Calculated properties

Calculations on a Zn atom (neighbours O at 1.96, 1.98 and 2.03 Å; H at 1.65 Å; nearest metal In at 3.13 Å; 1.65 Å from the defect) at an O vacancy holding one H (charge -1; as H on metal; the missing O was bonded to 2 In and 1 Zn; nearest metals In at 1.5 Å, In at 1.8 Å, Zn at 2.1 Å, Ga at 3.3 Å and Zn at 3.5 Å) in low-density a-InGaZnO₄ (ρ = 5.24 g/cm³) with LAK on r2SCAN geometries (remark: such values missed their lab check; a learned potential made the glass; it may ionize in a larger cell; metals trap two of the electrons, and in HSE06 such forms are almost never as stable as charge +1) yield a ⁶⁷Zn quadrupole coupling C_Q (eQV_zz/h) of 13.7 MHz and an EFG asymmetry parameter η of 0.55. Calculations on the reaction Ge-O-H* + SiH3(NiPr2) → Ge-O-SiH3* + HNiPr2 (next cycle's ligand exchange; following O-H* + GeCl4 → O-GeCl3* + HCl and then O-GeCl3* + H2O → O-GeCl2(OH)* + HCl and then O-GeCl2(OH)* + H2O → O-GeCl(OH)2* + HCl and then O-GeCl(OH)2* + H2O → O-Ge(OH)3* + HCl; the grafted Ge is bonded to one O of the surface) on α-cristobalite SiO₂(101) with a single-silanol density of 4.9 nm⁻² (cell area 1.63 nm²) with r2SCAN+rVV10 (remark: not checked against measurements) yield a reactant Ead (negative for exothermic adsorption) of -0.93 eV, a net energy change from isolated reactants to isolated products of -0.48 eV, an energy of the separated products relative to the separated reactants for the best site identified of -0.74 eV, a ΔE (separated reactants → adsorbed products, before desorption) of -1.15 eV and an energy change on desorption of the product molecule (adsorbed → gas) of 0.67 eV.